HISS predicts that oxygen vacancy in amorphous gallium–zinc oxide (Ga:Zn atomic ratio 5:1) (EF at the CBM, referenced to ½O2) (remark: a learned potential made the glass; not checked against measurements) has a σEf at the most stable site, over samples, q = +2 of 0.25 eV.